Na<sub>2</sub>SO<sub>4</sub>-III, Va<sub>Na</sub><sup>0</sup> center (4-fold site), 28-atom cell, from the pure elements by DFT-PBEsol => ΔE<sub>f</sub> 4.73 eV
tetragonal TiTaAl<sub>6</sub> (P4/mmm), Sn<sub>Al</sub> center (next to 8 Al, 2 Ta and 2 Ti), 1 in 24 by optB88-vdW => density of states within about 0.4 eV of the Fermi energy 0.282 states/eV per atom
monoclinic BaSeS (Cc) by DFT (LDA) => average electron effective mass 0.24 mₑ
Ge2SSe, Sb substituting for S (site 1 of 2) in a sheet, 25% Sb by DFT-PBEsol (remark: doubtful) => total spin moment per cell 0.334 μ_B, largest single-site spin moment (m<sub>max</sub>) 0.031 μ_B